Q: What does HISS give for missing O atom with N added, near the boundary of amorphous SiO2 on amorphous InGaZnO4 (6.4 Å from interface 1 on the amorphous InGaZnO4 side) (remark: one site in one model; a metastable level in HSE06; the glass itself may hold the carrier; the defect moves or rebonds away from this site; includes a wider rearrangement of the stack; an unsure charge correction; the same calculation in HSE06 missed its lab check)?
A: The (+4/+3) charge transition level above the VBM of amorphous InGaZnO4 is 3.45 eV.